Crystal & Case & Theory & Remark & Harmonic frequency ω [cm^-1] \\
\hline
α-cristobalite SiO2(101) with a single-silanol density of 4.9 nm⁻² & band of the Si-O stretch of OH bonded to Si (the higher in wavenumber of 2 such; one mode per cell) at the reacting site after the step O-SiH3* + H2O → O-SiH2(OH)* + H2 (earlier: SiH3(NiPr2) binds at O-H and loses NiPr2 as HNiPr2), 1.6 nm² surface cell & rev-vdW-DF2 & such values missed their lab check in r2SCAN+rVV10; the product may have lower forms & 924 \\